Relaxed structures from a DFT study of an O vacancy near the interface of amorphous HfO2 on amorphous SiO2 (model 2)

They can include metastable forms and reference structures, such as a clean host or a free molecule. Learned potentials proposed many of the starting structures, and made any amorphous part.

A reaction's end (H2Hf40O149Si35), relaxed in r2SCAN under constraints:
226
Lattice="11 0 0 0 11 0 0 0 24.807" pbc="T T T"
O 3.131 1.672 0.019
Hf 7.738 1.767 0.314
O 4.986 9.378 0.427
O 7.264 8.024 0.473
O 2.454 9.897 0.459
Hf 1.411 0.723 0.669
O 0.763 7.698 0.676
O 8.733 3.336 1.037
Hf 6.656 4.502 1.095
O 5.341 6.157 1.147
Hf 8.631 9.261 1.291
O 4.558 3.832 1.441
Hf 10.552 4.201 1.479
Hf 4.531 1.85 1.634
O 0.304 2.205 1.628
Hf 3.384 5.538 1.639
O 8.253 0.22 1.709
Hf 5.422 8.026 1.825
O 6.54 2.261 2.006
O 3.395 7.747 1.955
O 1.572 4.481 2.151
Hf 1.57 8.695 2.151
O 0.67 10.652 2.23
O 9.918 8.516 2.5
O 2.762 1.241 2.6
O 7.392 5.24 2.695
O 6.863 9.212 2.819
O 5.126 0.295 2.897
O 10.255 5.483 2.993
Hf 7.087 0.368 3.352
Hf 0.699 1.387 3.532
O 1.178 7.223 3.542
O 3.281 5.637 3.68
O 5.441 7.202 3.897
Hf 1.276 5.154 4.021
Hf 10.154 7.308 4.038
O 2.313 9.647 4.168
Hf 3.643 0.196 4.33
O 0.026 3.193 4.345
Hf 7.216 5.51 4.587
O 7.58 1.768 4.685
O 10.255 0.748 4.792
O 8.28 7.285 4.814
O 7.952 10.133 4.879
O 4.505 1.91 5.045
O 5.528 4.434 5.031
Hf 6.524 8.591 4.971
O 2.011 1.356 5.053
O 5.032 9.984 5.226
O 10.782 8.882 5.265
Hf 4.276 6.031 5.426
O 8.125 4.04 5.463
O 10.997 5.971 5.488
Hf 9.488 2.572 5.671
O 2.417 4.543 5.675
Hf 6.223 2.675 5.961
Hf 1.707 9.011 5.99
O 6.284 6.687 6.134
Hf 9.51 10.347 6.13
Hf 2.952 2.748 6.22
O 3.085 7.524 6.211
O 2.916 10.509 6.818
O 6.084 0.907 7.042
O 6.474 8.957 6.996
O 8.932 1.057 7.097
O 10.102 3.73 7.224
O 4.589 3.094 7.271
Hf 0.101 5.517 7.384
O 0.408 10.191 7.426
Hf 4.959 10.229 7.469
O 4.377 5.66 7.585
O 9.069 8.887 7.568
Hf 7.546 7.369 7.744
O 1.025 7.533 7.739
O 1.935 2.25 7.838
O 7.158 3.281 7.807
O 9.328 6.266 7.964
O 1.861 5.054 8.302
Hf 3.007 6.853 8.355
Hf 1.779 0.312 8.63
Hf 7.3 1.232 8.745
O 3.958 8.682 8.685
Hf 5.371 4.13 8.799
O 6.934 5.604 8.784
Hf 10.657 8.699 8.8
Hf 8.714 4.335 8.95
O 6.143 10.503 9.08
O 3.605 0.53 9.27
O 10.741 4.598 9.521
O 7.24 8.046 9.536
Hf 1.566 3.469 9.591
O 5.814 2.242 9.688
O 8.834 2.439 9.656
O 0.549 1.592 9.773
O 1.592 9.563 9.907
O 3.623 3.689 9.997
H 4.708 6.061 10.145
O 10.199 10.07 10.235
O 8.016 0.188 10.438
O 2.803 6.97 10.417
O 10.709 7.466 10.419
H 6.029 4.52 10.659
Hf 3.491 8.903 10.703
Hf 9.849 1.035 10.838
O 8.654 5.461 10.761
Hf 6.757 6.413 10.85
Hf 6.588 9.595 10.8
Hf 4.455 1.486 10.999
O 5.275 8.026 11.131
O 1.589 4.655 11.26
O 4.706 10.446 11.322
Hf 10.675 5.497 11.383
Hf 3.644 5.191 11.58
O 2.577 1.754 11.76
Hf 0.257 9.023 11.755
O 10.007 3.467 11.925
O 7.786 7.932 11.94
O 0.341 0.381 12.252
O 5.997 1.366 12.297
O 4.64 3.628 12.59
O 5.78 5.828 12.582
O 2.177 9.12 12.564
O 8.646 1.463 12.715
O 0.454 7.083 12.723
Si 1.582 1.226 12.919
O 7.458 3.777 12.906
O 7.29 10.148 12.875
Si 8.901 3.092 13.024
O 9.777 9.271 13.043
Si 7.182 0.772 13.118
Si 5.948 4.346 13.249
Si 8.262 8.808 13.184
O 2.855 5.988 13.266
O 0.384 4.951 13.735
Si 1.384 6.266 13.812
O 1.04 2.416 13.873
O 2.402 0.274 13.96
Si 2.334 9.681 14.113
O 9.589 3.237 14.489
Si 0.183 3.566 14.573
O 7.881 8.167 14.594
O 7.029 1.028 14.691
O 3.689 9.037 14.673
O 5.984 4.393 14.875
O 1.074 9.316 15.101
O 1.377 6.821 15.344
O 8.227 5.73 15.56
Si 8.462 7.326 15.845
O 5.917 9.896 15.771
Si 6.112 0.479 15.893
O 4.634 1.159 15.953
O 10.008 7.73 15.971
Si 0.586 8.064 16.046
Si 4.598 8.984 15.992
O 0.662 3.888 16.074
Si 7.037 4.717 16.063
O 5.106 7.492 16.27
O 7.61 3.36 16.73
O 2.629 2.476 16.981
O 7.593 7.69 17.171
O 6.88 0.882 17.254
Si 4.066 1.856 17.316
O 6.26 5.437 17.286
O 3.743 9.495 17.259
Si 1.349 3.345 17.424
Si 6.122 7.022 17.445
O 0.873 8.311 17.625
Si 6.809 2.422 17.778
O 5.236 2.868 17.812
O 0.181 2.538 18.231
O 3.891 0.789 18.516
O 1.906 4.484 18.45
Si 3.574 10.227 18.691
O 5.518 7.383 18.867
Si 0.799 9.067 19.077
O 7.47 2.42 19.226
O 2.072 10.035 19.186
O 10.528 10.065 19.232
O 9.63 4.305 19.535
Si 10.603 2.996 19.681
O 4.563 9.623 19.804
Si 2.062 4.386 20.075
O 8.143 10.925 20.109
Si 5.191 8.202 20.207
Si 8.145 1.512 20.373
O 9.735 1.866 20.417
O 0.791 8.074 20.356
Si 9.448 10.008 20.439
O 3.517 3.85 20.526
O 7.854 6.187 20.471
O 9.027 8.466 20.461
O 0.901 3.36 20.588
O 1.84 5.81 20.75
Si 9.07 5.162 20.798
O 6.535 8.473 21.033
O 4.233 7.308 21.139
Si 7.895 7.639 21.214
O 10.286 6.062 21.302
Si 0.71 6.793 21.343
O 5.95 4.13 21.616
O 7.342 1.894 21.718
Si 4.37 3.952 21.896
O 10.022 10.385 21.9
O 8.555 4.181 21.978
Si 7.193 3.392 22.347
O 4.218 2.48 22.621
O 3.91 5.281 22.724
Si 4.294 6.884 22.706
O 8.221 7.511 22.799
O 0.956 7.074 22.907
O 3.896 10.747 23.204
O 5.78 6.974 23.305
O 3.475 8.081 23.473
Si 9.979 10.823 23.453
Si 4.245 1.262 23.672
O 8.846 0.936 23.761
O 0.406 0.466 23.851
O 6.896 3.234 23.931
Si 7.239 7.003 23.983
Si 3.706 9.48 24.274
Si 0.986 6.487 24.436
O 9.62 9.601 24.465
O 7.651 5.6 24.588
O 5.538 1.201 24.688
O 10.892 5.302 24.716
O 2.437 5.853 24.77

A reaction's end (H2Hf40O149Si35), relaxed in r2SCAN:
226
Lattice="11 0 0 0 11 0 0 0 24.807" pbc="T T T"
Hf 7.718 1.783 0.317
O 4.963 9.377 0.441
O 7.252 8.021 0.503
O 2.431 9.92 0.468
Hf 1.391 0.749 0.669
O 0.749 7.716 0.681
O 8.71 3.351 1.041
Hf 6.604 4.506 1.104
O 5.304 6.188 1.187
Hf 8.604 9.279 1.312
O 4.5 3.86 1.426
Hf 10.516 4.229 1.488
Hf 4.501 1.877 1.614
O 0.279 2.238 1.629
Hf 3.347 5.573 1.645
O 8.216 0.24 1.725
Hf 5.392 8.059 1.865
O 6.497 2.321 1.978
O 3.363 7.783 1.978
O 1.535 4.521 2.169
Hf 1.525 8.722 2.167
O 0.649 10.69 2.239
O 9.948 8.572 2.487
O 2.734 1.269 2.577
O 7.333 5.263 2.686
O 6.832 9.242 2.846
O 5.1 0.324 2.883
O 10.212 5.507 3.01
Hf 7.052 0.358 3.372
Hf 0.656 1.413 3.527
O 1.143 7.248 3.549
O 3.249 5.682 3.689
Hf 1.237 5.188 4.038
O 5.371 7.271 3.996
Hf 10.109 7.344 4.026
O 2.266 9.656 4.21
Hf 3.602 0.204 4.293
O 0.029 3.238 4.373
Hf 7.196 5.576 4.575
O 8.201 7.366 4.624
O 7.539 1.803 4.671
O 10.182 0.804 4.759
O 7.864 10.177 4.949
O 1.973 1.338 5.037
O 4.448 1.923 5.041
O 5.5 4.497 5.039
Hf 6.481 8.627 5.107
O 10.709 8.926 5.269
O 4.971 10.053 5.273
O 8.127 4.093 5.38
Hf 4.233 6.061 5.415
O 10.965 6.041 5.51
Hf 9.459 2.644 5.66
O 2.412 4.565 5.661
Hf 6.178 2.706 5.913
Hf 1.608 9.015 6.035
Hf 9.479 10.403 6.143
Hf 2.883 2.753 6.206
O 6.372 6.711 6.199
O 3.007 7.529 6.25
O 2.776 10.478 6.907
O 6.052 0.963 7.035
O 8.92 1.143 7.095
O 6.205 8.95 7.143
O 4.532 3.163 7.236
O 10.032 3.862 7.213
Hf 0.051 5.656 7.422
O 8.79 8.98 7.449
O 0.263 10.138 7.523
Hf 4.819 10.366 7.534
O 4.387 5.737 7.631
O 7.15 3.31 7.713
O 1.826 2.233 7.781
O 0.925 7.615 7.806
Hf 7.297 7.436 7.986
O 9.33 6.509 8.089
O 1.842 5.124 8.252
Hf 2.992 6.917 8.342
Hf 1.735 0.217 8.718
Hf 7.341 1.316 8.676
Hf 5.347 4.149 8.746
Hf 10.258 8.567 8.78
O 3.868 8.745 8.798
Hf 8.755 4.322 8.951
O 7.027 5.477 8.951
O 3.632 0.697 9.108
O 6.072 10.687 9.118
H 5.855 7.299 9.187
Hf 1.536 3.48 9.476
O 10.755 4.64 9.501
O 8.866 2.467 9.632
O 5.923 2.439 9.742
O 0.584 1.605 9.785
O 7.806 8.296 9.831
O 3.573 3.587 9.931
O 1.807 9.682 10.151
O 10.329 10.038 10.177
O 8.159 0.189 10.262
H 5.13 5.377 10.285
O 3.134 6.749 10.43
O 10.769 7.421 10.428
Hf 9.92 1.032 10.817
O 8.694 5.374 10.808
Hf 6.594 9.845 10.793
Hf 4.457 1.504 10.893
Hf 6.87 6.602 10.907
Hf 3.559 8.788 10.854
O 1.576 4.573 11.237
O 4.537 10.454 11.226
O 5.521 8.157 11.283
Hf 10.662 5.474 11.404
Hf 3.585 5.026 11.574
Hf 0.343 8.986 11.698
O 2.67 1.674 11.822
O 6.217 0.964 11.936
O 10.068 3.301 11.894
O 0.385 0.353 12.236
O 4.789 3.401 12.411
O 5.805 5.649 12.442
O 8.003 7.438 12.372
O 2.221 8.978 12.643
O 8.733 1.318 12.732
O 0.547 7.001 12.7
O 7.503 3.59 12.835
O 7.448 9.981 12.842
Si 1.626 1.159 12.938
Si 7.272 0.611 13.046
Si 8.966 2.959 13.004
O 9.89 9.199 13.014
Si 6.017 4.205 13.144
O 2.884 5.786 13.304
Si 8.415 8.659 13.282
O 0.363 4.891 13.736
Si 1.417 6.171 13.818
O 1.103 2.369 13.888
O 2.371 0.174 14.005
Si 2.316 9.584 14.173
O 6.864 1.012 14.528
O 9.619 3.142 14.477
Si 0.209 3.498 14.575
O 3.683 8.955 14.719
O 5.997 4.305 14.77
O 8.075 8.366 14.822
O 1.063 9.217 15.166
O 1.443 6.736 15.348
O 8.154 5.752 15.487
O 5.907 9.879 15.734
Si 6.072 0.462 15.822
Si 8.505 7.29 15.94
O 4.598 1.13 15.952
Si 7.006 4.693 15.982
Si 4.616 8.95 16.016
O 0.676 3.841 16.075
O 10.084 7.502 16.121
Si 0.636 7.941 16.107
O 5.158 7.476 16.292
O 7.628 3.358 16.656
O 2.647 2.465 17.03
O 6.929 0.878 17.121
O 6.204 5.367 17.216
Si 4.082 1.829 17.334
O 7.626 7.575 17.281
O 3.766 9.472 17.277
Si 1.354 3.328 17.442
Si 6.126 6.944 17.476
Si 6.854 2.397 17.704
O 0.954 8.237 17.674
O 5.279 2.826 17.788
O 0.189 2.515 18.242
O 3.932 0.762 18.536
O 1.889 4.485 18.46
Si 3.596 10.204 18.708
O 5.489 7.278 18.893
O 7.534 2.365 19.141
Si 0.832 9.038 19.098
O 2.091 10.027 19.201
O 10.546 10.021 19.233
O 9.643 4.285 19.542
Si 10.613 2.974 19.693
O 4.587 9.575 19.801
Si 2.061 4.38 20.085
O 8.162 10.895 20.087
Si 5.189 8.146 20.214
Si 8.158 1.486 20.338
O 9.746 1.843 20.425
O 0.812 8.069 20.39
Si 9.463 9.981 20.442
O 3.523 3.857 20.522
O 7.864 6.162 20.481
O 9.042 8.44 20.487
O 0.912 3.341 20.598
Si 9.081 5.139 20.805
O 1.838 5.795 20.776
O 6.54 8.43 21.02
O 4.214 7.295 21.164
Si 7.903 7.612 21.229
O 10.29 6.045 21.312
Si 0.709 6.783 21.362
O 5.952 4.132 21.603
O 7.322 1.888 21.655
Si 4.375 3.952 21.896
O 10.016 10.38 21.906
O 8.564 4.152 21.978
Si 7.19 3.372 22.324
O 4.22 2.471 22.604
O 3.918 5.27 22.746
Si 4.274 6.882 22.734
O 8.207 7.498 22.818
O 0.936 7.085 22.921
O 3.878 10.741 23.207
O 5.756 7.004 23.331
O 3.446 8.081 23.492
Si 9.946 10.834 23.456
O 8.809 0.947 23.746
Si 4.228 1.26 23.663
O 0.37 0.48 23.864
O 6.885 3.214 23.904
Si 7.216 7.008 24.005
Si 3.681 9.483 24.288
Si 0.961 6.503 24.447
O 9.575 9.621 24.476
O 7.603 5.59 24.589
O 5.513 1.201 24.687
O 10.858 5.327 24.726
O 3.105 1.688 24.802
O 2.411 5.862 24.77

A reaction's end (H2Hf40O149Si35), relaxed in r2SCAN:
226
Lattice="11 0 0 0 11 0 0 0 24.807" pbc="T T T"
O 3.102 1.671 0.013
Hf 7.708 1.773 0.315
O 4.95 9.386 0.431
O 7.237 8.026 0.48
O 2.416 9.893 0.454
Hf 1.384 0.724 0.678
O 0.721 7.69 0.707
O 8.707 3.337 1.042
Hf 6.626 4.508 1.097
O 5.303 6.157 1.133
Hf 8.593 9.27 1.302
O 4.518 3.84 1.443
Hf 10.517 4.21 1.485
Hf 4.501 1.861 1.625
O 0.275 2.217 1.634
Hf 3.346 5.544 1.636
O 8.215 0.231 1.718
Hf 5.391 8.024 1.818
O 6.507 2.29 1.997
O 3.359 7.751 1.953
O 1.534 4.495 2.164
Hf 1.542 8.698 2.17
O 0.636 10.656 2.236
O 9.846 8.502 2.527
O 2.729 1.25 2.591
O 7.376 5.282 2.675
O 6.817 9.222 2.821
O 5.096 0.325 2.903
O 10.221 5.483 3.01
Hf 7.053 0.382 3.361
Hf 0.662 1.409 3.536
O 1.131 7.239 3.589
O 3.241 5.662 3.674
O 5.414 7.193 3.869
Hf 1.246 5.157 4.041
Hf 10.098 7.293 4.057
O 2.275 9.639 4.153
Hf 3.592 0.198 4.314
O 0.004 3.214 4.374
Hf 7.159 5.525 4.568
O 7.548 1.787 4.689
O 10.196 0.777 4.758
O 8.241 7.285 4.906
O 7.88 10.142 4.89
O 5.489 4.411 4.99
Hf 6.439 8.605 4.972
O 1.977 1.354 5.053
O 4.467 1.883 5.09
O 4.96 9.987 5.221
O 10.72 8.888 5.259
Hf 4.239 5.99 5.42
O 8.068 4.064 5.452
O 10.961 5.952 5.518
Hf 9.431 2.603 5.669
O 2.44 4.523 5.659
Hf 6.188 2.683 5.984
Hf 1.651 8.957 5.967
O 6.197 6.676 6.103
Hf 9.468 10.37 6.099
Hf 2.938 2.73 6.248
O 3.052 7.481 6.195
O 2.821 10.43 6.817
O 6.055 0.885 7.03
O 6.338 8.928 7.004
O 8.91 1.083 7.082
O 9.956 3.787 7.248
O 4.578 3.146 7.285
Hf 0.014 5.513 7.428
O 8.92 8.994 7.509
O 0.342 10.101 7.464
Hf 4.864 10.244 7.496
O 4.38 5.663 7.665
Hf 7.499 7.388 7.678
O 0.997 7.531 7.714
O 1.891 2.173 7.829
O 7.141 3.252 7.819
O 9.433 6.556 8.072
O 1.802 5.015 8.265
Hf 2.961 6.823 8.3
Hf 1.712 0.183 8.649
Hf 7.292 1.178 8.711
O 6.963 5.667 8.703
Hf 10.474 8.531 8.713
O 3.909 8.622 8.72
Hf 5.401 4.109 8.869
O 3.628 0.46 9.088
Hf 8.622 4.249 9.096
O 6.089 10.502 9.091
Hf 1.52 3.399 9.524
O 10.701 4.537 9.531
O 7.302 8.08 9.489
O 5.773 2.179 9.633
O 8.824 2.342 9.675
O 0.53 1.527 9.759
O 3.577 3.616 9.97
O 1.712 9.572 10.037
O 10.252 9.985 10.159
H 6.919 4.13 10.306
O 8.035 0.08 10.382
H 5.127 5.434 10.394
O 2.978 6.73 10.38
O 10.832 7.411 10.408
Hf 9.849 0.924 10.82
Hf 4.432 1.293 10.832
O 8.753 5.554 10.777
Hf 6.881 6.423 10.827
Hf 3.522 8.723 10.756
Hf 6.612 9.546 10.77
O 5.345 7.887 11.092
O 1.527 4.499 11.282
O 4.657 10.301 11.277
Hf 10.67 5.453 11.419
Hf 3.456 5.064 11.6
O 2.65 1.686 11.712
Hf 0.291 8.977 11.703
O 7.889 8.018 11.832
O 9.968 3.451 11.944
O 0.377 0.373 12.221
O 5.955 1.295 12.175
O 4.75 3.883 12.629
O 2.193 8.985 12.599
O 8.649 1.364 12.676
O 6.368 5.87 12.661
O 0.38 7.053 12.763
Si 1.64 1.183 12.876
O 7.252 10.126 12.859
O 9.81 9.342 12.996
Si 7.132 0.758 13.056
Si 8.943 2.969 13.072
O 7.472 3.567 13.083
Si 8.306 8.839 13.137
Si 6.104 4.438 13.324
O 2.776 5.961 13.271
O 1.174 2.419 13.816
O 0.35 4.912 13.762
O 2.443 0.208 13.904
Si 1.317 6.251 13.854
Si 2.357 9.623 14.114
O 9.693 3.045 14.511
O 7.931 8.143 14.524
O 6.946 1.041 14.62
Si 0.253 3.491 14.566
O 3.709 8.993 14.697
O 6.019 4.502 14.948
O 1.11 9.316 15.132
O 1.343 6.808 15.379
O 8.306 5.751 15.606
Si 8.488 7.364 15.824
O 5.928 9.885 15.764
Si 6.101 0.474 15.862
O 4.615 1.131 15.968
O 10.014 7.812 15.986
Si 4.619 8.966 16.016
O 0.73 3.841 16.059
Si 7.104 4.758 16.117
Si 0.596 8.082 16.078
O 5.124 7.473 16.303
O 7.663 3.373 16.733
O 2.644 2.45 17.052
O 7.608 7.757 17.134
O 6.913 0.891 17.193
Si 4.094 1.843 17.34
O 3.777 9.489 17.289
Si 1.364 3.336 17.448
O 6.365 5.468 17.371
Si 6.17 7.052 17.47
Si 6.843 2.418 17.749
O 0.891 8.312 17.656
O 5.271 2.869 17.783
O 0.172 2.553 18.241
O 1.898 4.499 18.46
O 3.958 0.783 18.551
Si 3.593 10.231 18.715
O 5.575 7.438 18.887
Si 0.81 9.088 19.098
O 7.478 2.398 19.207
O 2.075 10.07 19.181
O 10.531 10.074 19.249
O 9.607 4.311 19.541
Si 10.589 3.009 19.689
O 4.543 9.622 19.857
Si 2.049 4.405 20.087
O 8.142 10.924 20.116
Si 5.204 8.214 20.239
Si 8.143 1.512 20.373
O 9.732 1.872 20.426
O 0.804 8.102 20.382
O 3.501 3.861 20.531
O 7.838 6.201 20.488
O 9.023 8.467 20.47
Si 9.446 10.01 20.45
O 0.884 3.384 20.597
Si 9.056 5.174 20.803
O 1.833 5.828 20.769
O 4.249 7.284 21.139
O 6.536 8.497 21.081
Si 7.893 7.65 21.237
O 10.278 6.076 21.29
Si 0.699 6.812 21.357
O 5.936 4.133 21.613
O 7.333 1.905 21.709
Si 4.358 3.952 21.901
O 10.01 10.382 21.916
O 8.543 4.194 21.986
Si 7.181 3.398 22.345
O 4.201 2.477 22.617
O 3.902 5.275 22.742
Si 4.288 6.877 22.712
O 8.225 7.511 22.819
O 0.918 7.093 22.924
O 3.866 10.745 23.202
O 5.774 6.974 23.309
O 3.461 8.077 23.466
Si 9.953 10.826 23.467
Si 4.219 1.26 23.668
O 8.809 0.93 23.763
O 0.374 0.484 23.863
O 6.874 3.238 23.928
Si 7.229 7.003 23.992
Si 3.674 9.479 24.273
Si 0.946 6.495 24.449
O 9.601 9.608 24.485
O 7.635 5.598 24.596
O 5.511 1.203 24.686
O 10.852 5.307 24.72
O 2.397 5.856 24.77

A reaction's end (Hf40O149Si35), relaxed in r2SCAN:
224
Lattice="11 0 0 0 11 0 0 0 24.807" pbc="T T T"
O 3.124 1.67 0.016
Hf 7.725 1.768 0.323
O 4.973 9.379 0.434
O 7.254 8.027 0.49
O 2.44 9.893 0.456
Hf 1.405 0.727 0.674
O 0.746 7.686 0.688
O 8.718 3.338 1.046
Hf 6.646 4.505 1.1
O 5.33 6.163 1.152
Hf 8.616 9.274 1.303
O 4.544 3.837 1.433
Hf 10.538 4.201 1.475
Hf 4.518 1.857 1.632
O 0.291 2.208 1.627
Hf 3.371 5.542 1.622
O 8.24 0.231 1.728
Hf 5.409 8.032 1.835
O 6.525 2.271 2.013
O 3.38 7.75 1.95
O 1.559 4.488 2.145
Hf 1.556 8.698 2.15
O 0.657 10.655 2.231
O 9.908 8.526 2.501
O 2.747 1.249 2.595
O 7.38 5.261 2.692
O 6.84 9.225 2.834
O 5.11 0.309 2.904
O 10.246 5.491 2.984
Hf 7.067 0.381 3.368
Hf 0.673 1.385 3.534
O 1.163 7.237 3.562
O 3.268 5.652 3.661
O 5.414 7.215 3.916
Hf 1.262 5.165 4.011
Hf 10.129 7.31 4.031
O 2.302 9.644 4.155
Hf 3.624 0.201 4.328
O 0.006 3.192 4.344
Hf 7.206 5.525 4.584
O 7.546 1.781 4.709
O 10.224 0.747 4.797
O 8.255 7.307 4.799
O 7.921 10.145 4.899
O 1.986 1.34 5.047
O 5.517 4.446 5.019
Hf 6.495 8.607 4.996
O 4.471 1.912 5.065
O 5.009 10.005 5.245
O 10.749 8.888 5.263
O 8.139 4.068 5.435
Hf 4.257 6.029 5.401
O 10.971 5.969 5.481
O 2.42 4.553 5.648
Hf 9.463 2.576 5.67
Hf 6.188 2.698 5.984
Hf 1.679 8.994 5.963
Hf 9.483 10.345 6.139
Hf 2.917 2.753 6.214
O 6.276 6.685 6.151
O 3.058 7.514 6.194
O 2.872 10.467 6.819
O 6.439 8.969 7.022
O 6.048 0.937 7.066
O 8.905 1.048 7.113
O 10.1 3.72 7.218
O 4.535 3.146 7.272
Hf 0.06 5.526 7.375
O 0.375 10.183 7.439
Hf 4.918 10.259 7.502
O 4.381 5.692 7.604
O 9.038 8.862 7.57
O 0.984 7.528 7.731
O 1.87 2.205 7.797
O 7.163 3.298 7.774
Hf 7.499 7.362 7.762
O 9.261 6.242 7.954
O 1.836 5.035 8.248
Hf 2.98 6.852 8.319
Hf 1.764 0.27 8.617
Hf 7.309 1.262 8.738
O 3.949 8.663 8.716
Hf 10.625 8.69 8.806
Hf 5.284 4.174 8.85
Hf 8.69 4.323 8.939
O 6.895 5.553 8.919
O 3.651 0.542 9.122
O 6.12 10.571 9.11
Hf 1.502 3.444 9.523
O 10.706 4.617 9.496
O 7.188 8.076 9.525
O 8.856 2.43 9.641
O 5.879 2.376 9.742
O 0.561 1.562 9.779
O 1.627 9.541 9.927
O 3.542 3.558 9.977
O 10.217 10.065 10.243
O 8.027 0.184 10.428
O 2.912 6.821 10.37
O 10.712 7.449 10.414
Hf 3.487 8.783 10.748
O 8.636 5.395 10.792
Hf 6.582 9.608 10.806
Hf 9.851 1.039 10.855
Hf 4.445 1.408 10.866
Hf 6.756 6.457 10.892
O 1.514 4.578 11.23
O 5.285 7.959 11.176
O 4.64 10.376 11.256
Hf 10.632 5.463 11.386
Hf 3.541 5.084 11.548
O 2.673 1.692 11.785
O 7.86 8.062 11.85
Hf 0.236 9.021 11.773
O 10.018 3.363 11.923
O 0.384 0.381 12.25
O 5.956 1.312 12.212
O 4.746 3.85 12.632
O 2.165 9.061 12.583
O 8.653 1.377 12.733
O 0.386 7.07 12.729
O 6.321 5.904 12.754
Si 1.639 1.195 12.925
O 7.234 10.152 12.903
O 7.484 3.609 12.991
Si 7.132 0.783 13.097
Si 8.947 2.993 13.063
O 9.781 9.341 13.075
O 2.821 6.029 13.219
Si 8.268 8.851 13.176
Si 6.095 4.427 13.326
O 0.383 4.926 13.718
Si 1.358 6.267 13.797
O 1.142 2.419 13.863
O 2.43 0.229 13.97
Si 2.346 9.641 14.126
O 9.668 3.142 14.508
O 7.893 8.128 14.548
Si 0.245 3.537 14.567
O 6.944 1.08 14.658
O 3.696 8.989 14.687
O 6.045 4.399 14.952
O 1.09 9.308 15.121
O 1.351 6.805 15.337
O 8.291 5.728 15.612
O 5.92 9.896 15.746
Si 8.476 7.339 15.832
Si 6.087 0.483 15.88
O 4.602 1.136 15.977
O 10.008 7.778 15.971
Si 4.616 8.969 16.001
O 0.715 3.893 16.063
Si 7.1 4.725 16.129
Si 0.59 8.057 16.055
O 5.125 7.48 16.293
O 7.668 3.362 16.787
O 2.633 2.474 17.031
O 7.607 7.731 17.15
O 6.888 0.879 17.225
Si 4.072 1.852 17.343
O 3.778 9.497 17.274
Si 1.355 3.359 17.438
O 6.331 5.454 17.352
Si 6.157 7.039 17.464
O 0.885 8.289 17.636
Si 6.824 2.407 17.782
O 5.255 2.865 17.802
O 0.168 2.564 18.226
O 3.912 0.789 18.549
O 1.899 4.505 18.465
Si 3.587 10.227 18.706
O 5.56 7.421 18.883
Si 0.807 9.06 19.08
O 7.449 2.384 19.245
O 2.076 10.035 19.176
O 10.533 10.054 19.24
O 9.604 4.304 19.543
Si 10.589 3.004 19.681
O 4.555 9.625 19.838
Si 2.055 4.391 20.089
O 8.148 10.91 20.124
Si 5.206 8.213 20.23
Si 8.145 1.497 20.388
O 9.734 1.862 20.414
O 0.8 8.072 20.362
O 3.508 3.846 20.533
O 7.841 6.192 20.5
O 9.034 8.456 20.479
Si 9.456 9.998 20.45
O 0.887 3.369 20.59
Si 9.059 5.164 20.811
O 1.843 5.809 20.782
O 4.251 7.294 21.142
O 6.542 8.491 21.068
Si 7.897 7.645 21.24
O 10.285 6.059 21.301
Si 0.705 6.796 21.352
O 5.95 4.115 21.611
O 7.352 1.885 21.737
Si 4.371 3.944 21.897
O 10.024 10.383 21.912
O 8.553 4.18 21.993
Si 7.192 3.386 22.354
O 4.218 2.471 22.621
O 3.922 5.272 22.733
Si 4.3 6.876 22.711
O 8.229 7.517 22.823
O 0.932 7.093 22.916
O 3.891 10.741 23.206
O 5.784 6.973 23.315
O 3.475 8.075 23.472
Si 9.974 10.825 23.465
Si 4.241 1.256 23.673
O 8.839 0.935 23.776
O 0.4 0.472 23.857
O 6.885 3.237 23.939
Si 7.239 7.006 24
Si 3.696 9.475 24.276
Si 0.967 6.487 24.436
O 9.613 9.606 24.48
O 7.651 5.602 24.602
O 5.532 1.198 24.693
O 10.876 5.297 24.708
O 2.421 5.853 24.756
